[r²SCAN] amorphous mixed oxide of indium, gallium and zinc in the atomic proportions 2:1:1, In atom (bonded to 5 O; to 6 O without the defect; 2.29 Å from the defect) at an O vacancy (charge +2; the missing O was bonded to 2 In and 2 Zn; nearest metals Zn at 1.8 Å, Zn at 2.1 Å, In at 2.3 Å, In at 2.7 Å and Ga at 3.3 Å) (remark: such values missed their lab check, which had only other elements; a learned potential made the glass; includes a lasting rearrangement of the glass): quadrupole coupling C_Q of ¹¹⁵In = 198 MHz, field-gradient asymmetry η = 0.86